1. homogeneous gas reaction in which Pt(CH$_3$)$_2$(CO)$_2$ oxidatively adds HCl to afford PtH(CH$_3$)$_2$Cl(CO)$_2$: ωB97X-D3(BJ) (remark: the path may end in a higher isomer of the product) Hirshfeld charge at the Pt center of the product 0.42 e
2. gas-phase oxidative addition of CH3OH to PtCl2(CO) to form PtH(CH3O)Cl2(CO): ωB97X-D3(BJ) Hirshfeld charge at the Pt center of the product 0.54 e
3. gas-phase oxidative addition Pt(CH3)2(cod) + HCl → PtH(CH3)2(cod)Cl, cod: 1,5-cyclooctadiene: ωB97X-D3(BJ) (remark: a species has a lower, rearranged form; the path may end in a higher isomer of the product) Hirshfeld charge at the Pt center of the product 0.47 e
4. gas-phase oxidative addition of CH3CH2I to PtCl2(CO)2 to form Pt(C2H5)Cl2I(CO)2: ωB97X-D3(BJ) Hirshfeld charge at the Pt center of the product 0.45 e